Compound, Symmetry, System, Theory, Calculated energy band gap [eV]
Cl1 Hg1 I3 In2 Pb1, P1, "Cm ordering, 37% unlike pairs", PBEsol, 0.98
Ca1 Ge2 Mn2 Sc1, P-3m1, uud state, WC, 0.00